DFT results

[harmonic transition-state theory on optB88-vdW//rev-vdW-DF2] reaction HCOOH* → COOH* + H* on Mo(110) with 1.1 toluene per nm² preadsorbed, supercell area of 1.75 nm² (remark: the same calculation in rev-vdW-DF2 missed its lab check on clean surfaces' barriers; the barrier may be too high, as the path starts above the reactants' lowest state): log10 kf(200 °C) in s⁻¹ = 10.1, log10 kf(300 °C) in s⁻¹ = 10.7, log10 kf(400 °C) in s⁻¹ = 11.2, log10 of the reverse rate constant in s⁻¹ at 300 °C, per site at unit coverages = 5.4
[r²SCAN on HSE06 geometries] zinc-blende GaP [F-43m], Zn on Ga's site next to interstitial H, charge -1, spin 1/2, about Cs symmetry, nucleus: P with 4 Ga at 2.36 to 2.38 Å, 2.38 Å from the atom with the most spin, mean of 2 alike (remark: this charge is never the stable one): Voronoi spin population of the atom = 0.036 electrons
[PBEsol on HSE06 geometries] hexagonal BN, B monovacancy complexed with a N antisite on the B site, at the measured lattice, charge 0, spin 1/2, about Cs symmetry, nucleus: N with 2 B at 1.39 Å, with the most spin: isotropic part of the nitrogen-14 hyperfine tensor = 88.1 MHz, nitrogen-14 anisotropic hyperfine parameter (A∥ − a)/2 = 22.2 MHz, ¹⁴N nuclear quadrupole coupling constant = 0.79 MHz, Voronoi spin population of the atom = 0.460 electrons
[HSE06 hybrid DFT] N vacancy near the pseudomorphic Al0.5Ga0.5N/GaN(0001) interface, 6.1 Å into the GaN from interface 2 (N-face (000-1) GaN against Al0.5Ga0.5N), site bonded to 4 Ga (remark: one site in one model; this method missed its lab check): trap energy ET − EV for the +3/+1 transition, with respect to the GaN valence band = 0.47 eV, trap level (+3/+1) below EC of GaN = 2.74 eV, trap energy ET − EV for the +3/+1 transition, with respect to the Al0.5Ga0.5N valence band = 0.70 eV, trap level (+3/+1) below EC of Al0.5Ga0.5N = 3.45 eV, trap energy ET − EV for the +1/0 transition, with respect to the GaN valence band = 3.10 eV, trap level (+1/0) below EC of GaN = 0.11 eV
[r2SCAN meta-GGA] ZrHfO4 [Pc], Sc substituting for Hf complexed with N substituting for O, ferroelectric orthorhombic phase with alternating (001) planes of Hf and Zr, q = 0, at the O site neighboring 2 Hf at 2.04–2.13 Å and 1 Zr at 2.17 Å (remark: such values missed their lab check, which had only other elements): Zr 3d initial-state CLS (binding-energy scale, perfect-crystal reference) of one atom at a distance of 2.7 Å from the defect centre = -0.05 eV, Hf 4f initial-state CLS (binding-energy scale, perfect-crystal reference) of one atom at a distance of 3.0 Å from the defect centre = -0.15 eV, Zr 3d initial-state CLS (binding-energy scale, perfect-crystal reference) of one atom at a distance of 3.3 Å from the defect centre = -0.14 eV
[r²SCAN ΔSCF on r²SCAN+rVV10 geometries] α-cristobalite SiO2(101) with 4.9 single silanols per nm², C atom (in C5H14OSbSiTe; bonded to 3 H and C) of the adsorbed product of the step O-Sb(OEt)2* + Te(SiMe3)2 → O-Sb(OEt)(Te(SiMe3))* + SiMe3(OEt) (earlier: Sb(OEt)3 binds at O-H and loses OEt as EtOH), coverage 0.61 per nm² (remark: not checked against measurements; the product may have lower forms; less sure, as electrons probably drifted into a level that the hole pulls down): core-level C 1s binding-energy shift (relative to C bonded to 3 H and C in gaseous Sb(OEt)3) = -0.16 eV, final-state (screening) part of the C 1s shift (relative to C bonded to 3 H and C in gaseous Sb(OEt)3) = -0.70 eV
[r2SCAN meta-GGA] amorphous In-Ga-Zn oxide (In:Ga:Zn = 5:1:3), O atom (bonded to 2 In and 1 Ga; 3.53 Å from the defect) at an O vacancy holding one H (charge -1; as H on metal; the missing O was bonded to 4 In; nearest metals In at 1.8 Å, In at 1.9 Å, In at 2.1 Å, In at 2.8 Å and Ga at 3.7 Å) (remark: such values missed their lab check; a learned potential made the glass; it may ionize in a larger cell; metals trap two of the electrons, and in HSE06 such forms are almost never as stable as charge +1): C_Q(¹⁷O) = 4.46 MHz, electric field gradient asymmetry parameter = 0.38
[HISS] vacant Ge site near the boundary between GeO2 and a Ge(001) substrate, 0.9 Å into the Ge from interface 1, at a site bonded to 2 Ge + 2 O, Fermi level at the VBM of Ge, against Ge (remark: one site in one model; the defect moves or rebonds away from this site; includes a wider rearrangement of the stack; not converged with the cell's size; not checked against measurements): formation energy of the 0 charge state = 1.59 eV